Simulation summary

LDA run on Ta2NbGe2 (#127) (remark: doubtful: it includes the strain energy of another functional's geometry) finished: formation energy = -0.35 eV/atom
LDA run on HfZr2S3Se3 (P3m1) (remark: doubtful: it includes the strain energy of another functional's geometry) finished: formation energy = -1.50 eV/atom
LDA run on CaHfIr2Al (#119) finished: formation energy = -0.76 eV/atom
HSE06 run on Ni2CuIn (#225) (remark: doubtful: it includes the strain energy of another functional's geometry) finished: formation energy = -0.08 eV/atom
r²SCAN+D3(BJ) run on Sr2Bi2Se7 (#74) finished: formation energy = -0.87 eV/atom
BEEF-vdW run on PbSi8C (#160) finished: formation energy = 0.39 eV/atom
HSE06 run on Rb2CaBrClI2 (#71) finished: formation energy = -2.02 eV/atom
HSE06 run on WRu2Si (#123) (remark: doubtful: it includes the strain energy of another functional's geometry) finished: formation energy = -0.47 eV/atom